Computed values

otherwise H-passivated 4H-SiC(11-20), reaction H2(g) + Cl* → H* + HCl(g) (exchange with a surface group; the two bonds swap partners) at a surface Si atom, neighbouring C site occupied by H, cell area 1.07 nm²; RPBE//r2SCAN+rVV10 (remark: not checked against measurements); adsorption energy before reaction (negative if bound): 0.03 eV; reaction energy (from the separated reactants to the separated products): 0.64 eV; reaction energy (from the separated reactants to the adsorbed products, before desorption): 0.67 eV; desorption energy of the gaseous product: -0.03 eV
HfZrO$_4$ (HZO) (space group Pc, monoclinic), defect pair of a N substitutional on O and an O vacancy defect, polar orthorhombic structure, (001) planes alternately occupied by hafnium and zirconium, -1 charge state, first oxygen site having 2 Hf neighbors at 2.12–2.24 Å and 2 Zr at 2.15–2.26 Å, the second having 2 Hf at 2.13–2.25 Å and 2 Zr at 2.13–2.26 Å; DFT-r2SCAN; Bader charge of Zr (one atom 3.0 Å from the defect's centre): 2.06 e; Bader charge of Zr (one atom 3.1 Å from the defect's centre, the lower in value of 2 sorts there): 2.49 e; Bader charge of Zr (mean over 2 atoms 3.1 Å from the defect's centre, the higher in value of 2 sorts there): 2.62 e; Bader charge of O (one atom 3.1 Å from the defect's centre): -1.34 e; Bader charge of O (one atom 3.3 Å from the defect's centre): -1.34 e; Bader charge of O (one atom 3.7 Å from the defect's centre): -1.37 e